First-principles data

KPb2P5O15 (space group Pc) by r²SCAN shifted to the HSE06 gap + SOC -> photon energy at which the direct absorption coefficient reaches 1 μm⁻¹ 5.44 eV, calculated onset–gap separation (E_onset − E_gap) 0.14 eV, photon energy at which the direct absorption coefficient reaches 10 μm⁻¹ 5.64 eV, coefficient of direct absorption for 589 nm light 0.00 per μm, ideal PCE at 0.5 μm absorber thickness (direct transitions only) 0.0 %
K2ZnGe2O6 (space group C2221) by r²SCAN shifted to the HSE06 gap -> photon energy at which the direct absorption coefficient reaches 1 μm⁻¹ 4.90 eV, calculated onset–gap separation (E_onset − E_gap) 0.09 eV, photon energy at which the direct absorption coefficient reaches 10 μm⁻¹ 5.87 eV, coefficient of direct absorption for 589 nm light 0.00 per μm, ideal PCE at 0.5 μm absorber thickness (direct transitions only) 0.0 %
CsTcHCl6 (space group Cm) by r²SCAN+rVV10 shifted to the HSE06 gap -> photon energy at which the direct absorption coefficient reaches 1 μm⁻¹ 3.29 eV, calculated onset–gap separation (E_onset − E_gap) 0.28 eV, photon energy at which the direct absorption coefficient reaches 10 μm⁻¹ 3.36 eV, coefficient of direct absorption for 589 nm light 0.00 per μm, ideal PCE at 0.5 μm absorber thickness (direct transitions only) 2.2 %
SrNi2V2O8 (space group I41cd) by r²SCAN+U shifted to the HSE06 gap -> photon energy at which the direct absorption coefficient reaches 1 μm⁻¹ 4.36 eV, calculated onset–gap separation (E_onset − E_gap) 0.06 eV, photon energy at which the direct absorption coefficient reaches 10 μm⁻¹ 4.45 eV, coefficient of direct absorption for 589 nm light 0.00 per μm, ideal PCE at 0.5 μm absorber thickness (direct transitions only) 0.0 %
LaH2I (space group R-3m) by r²SCAN+rVV10 shifted to the HSE06 gap -> photon energy at which the direct absorption coefficient reaches 1 μm⁻¹ 3.42 eV, calculated onset–gap separation (E_onset − E_gap) 0.41 eV, photon energy at which the direct absorption coefficient reaches 10 μm⁻¹ 3.55 eV, coefficient of direct absorption for 589 nm light 0.00 per μm, ideal PCE at 0.5 μm absorber thickness (direct transitions only) 1.3 %
SrLaCrO4 (space group I4mm) by r²SCAN+U shifted to the HSE06 gap -> photon energy at which the direct absorption coefficient reaches 1 μm⁻¹ 4.47 eV, calculated onset–gap separation (E_onset − E_gap) 0.77 eV, photon energy at which the direct absorption coefficient reaches 10 μm⁻¹ 5.30 eV, coefficient of direct absorption for 589 nm light 0.00 per μm, ideal PCE at 0.5 μm absorber thickness (direct transitions only) 0.0 %
Li2ThBr6 (space group P-31m) by r²SCAN+rVV10 shifted to the HSE06 gap -> photon energy at which the direct absorption coefficient reaches 1 μm⁻¹ 5.51 eV, calculated onset–gap separation (E_onset − E_gap) 0.18 eV, photon energy at which the direct absorption coefficient reaches 10 μm⁻¹ 5.65 eV, coefficient of direct absorption for 589 nm light 0.00 per μm, ideal PCE at 0.5 μm absorber thickness (direct transitions only) 0.0 %
SrZnCr(PO4)2 (space group P-1) by r²SCAN+U shifted to the HSE06 gap -> photon energy at which the direct absorption coefficient reaches 1 μm⁻¹ 3.81 eV, calculated onset–gap separation (E_onset − E_gap) 0.15 eV, photon energy at which the direct absorption coefficient reaches 10 μm⁻¹ 6.51 eV, coefficient of direct absorption for 589 nm light 0.00 per μm, ideal PCE at 0.5 μm absorber thickness (direct transitions only) 0.2 %
SbAsO4 (space group C2/c) by r²SCAN shifted to the HSE06 gap -> photon energy at which the direct absorption coefficient reaches 1 μm⁻¹ 4.24 eV, calculated onset–gap separation (E_onset − E_gap) 0.27 eV, photon energy at which the direct absorption coefficient reaches 10 μm⁻¹ 4.79 eV, coefficient of direct absorption for 589 nm light 0.00 per μm, ideal PCE at 0.5 μm absorber thickness (direct transitions only) 0.0 %
CaMgS2 (space group Cmcm) by r²SCAN shifted to the HSE06 gap -> photon energy at which the direct absorption coefficient reaches 1 μm⁻¹ 4.32 eV, calculated onset–gap separation (E_onset − E_gap) 0.32 eV, photon energy at which the direct absorption coefficient reaches 10 μm⁻¹ 4.80 eV, coefficient of direct absorption for 589 nm light 0.00 per μm, ideal PCE at 0.5 μm absorber thickness (direct transitions only) 0.0 %
RbNaCeO3 (space group P21/m) by r²SCAN shifted to the HSE06 gap -> photon energy at which the direct absorption coefficient reaches 1 μm⁻¹ 4.37 eV, calculated onset–gap separation (E_onset − E_gap) 0.21 eV, photon energy at which the direct absorption coefficient reaches 10 μm⁻¹ 4.63 eV, coefficient of direct absorption for 589 nm light 0.00 per μm, ideal PCE at 0.5 μm absorber thickness (direct transitions only) 0.0 %
C3H12NNaO8P2 (space group P-1) by r²SCAN+rVV10 shifted to the HSE06 gap -> photon energy at which the direct absorption coefficient reaches 1 μm⁻¹ 6.84 eV, calculated onset–gap separation (E_onset − E_gap) 0.16 eV, photon energy at which the direct absorption coefficient reaches 10 μm⁻¹ 8.36 eV, coefficient of direct absorption for 589 nm light 0.00 per μm, ideal PCE at 0.5 μm absorber thickness (direct transitions only) 0.0 %
C2H10Cl2N2O (space group P21/c) by r²SCAN+rVV10 shifted to the HSE06 gap -> photon energy at which the direct absorption coefficient reaches 1 μm⁻¹ 7.08 eV, calculated onset–gap separation (E_onset − E_gap) 0.13 eV, photon energy at which the direct absorption coefficient reaches 10 μm⁻¹ 7.51 eV, coefficient of direct absorption for 589 nm light 0.00 per μm, ideal PCE at 0.5 μm absorber thickness (direct transitions only) 0.0 %
Rb4AuHCl2 (space group P2/m) by r²SCAN+rVV10 shifted to the HSE06 gap -> photon energy at which the direct absorption coefficient reaches 1 μm⁻¹ 3.63 eV, calculated onset–gap separation (E_onset − E_gap) 0.15 eV, photon energy at which the direct absorption coefficient reaches 10 μm⁻¹ 4.18 eV, coefficient of direct absorption for 589 nm light 0.00 per μm, ideal PCE at 0.5 μm absorber thickness (direct transitions only) 0.8 %
NdSI (space group R-3m) by r²SCAN+rVV10 shifted to the HSE06 gap (remark: 4f levels left out) -> photon energy at which the direct absorption coefficient reaches 1 μm⁻¹ 3.61 eV, calculated onset–gap separation (E_onset − E_gap) 0.34 eV, photon energy at which the direct absorption coefficient reaches 10 μm⁻¹ 4.16 eV, coefficient of direct absorption for 589 nm light 0.00 per μm, ideal PCE at 0.5 μm absorber thickness (direct transitions only) 0.7 %
ZrTi2O6 (space group Cm) by r²SCAN shifted to the HSE06 gap -> photon energy at which the direct absorption coefficient reaches 1 μm⁻¹ 4.96 eV, calculated onset–gap separation (E_onset − E_gap) 0.28 eV, photon energy at which the direct absorption coefficient reaches 10 μm⁻¹ 5.15 eV, coefficient of direct absorption for 589 nm light 0.00 per μm, ideal PCE at 0.5 μm absorber thickness (direct transitions only) 0.0 %